* α-quartz SiO$_{2}$(10$\bar{1}$0) with 7.6 vicinal silanols per nm², reaction O-H* + AlMe3 → O-AlMe2* + CH4 (first ligand exchange), 1.31 nm² cell: transition-state theory on ωB97M-V//r²SCAN+rVV10 with a CCSD(T) cluster correction (remark: r2SCAN+rVV10 missed its lab check on barriers) log10[k(400 °C)/s⁻¹], starting from the adsorbed state 8.3
* a-Si$_{3}$N$_{4}$ with 4.3 NH$_{2}$/nm² and 4.3 NH/nm², etch step (*N)3SiF + HF(g) → (*N)2SiF2 + *NH (HF breaking the Si-N back bond), at the Si that starts bonded to F at 1.61, N at 1.74, N at 1.74 and N at 1.75 Å, whose 1.75 Å bond breaks, 1.16 nm² cell: transition-state theory on r²SCAN+rVV10 (remark: this method missed its lab check on barriers; a proton is already shared or passed in the adsorbed state; its edge-sharing tetrahedra may be unusually reactive; one patch of a glass that a learned potential made; one site of one small amorphous model; the surface is metastable, as it has a lower form) log base 10 of the per-second reaction rate constant of the adsorbed species at 25 °C -20.6, log base 10 of the per-second reaction rate constant of the adsorbed species at 250 °C -6.2, log base 10 of the per-second reaction rate constant of the adsorbed species at 600 °C 1.5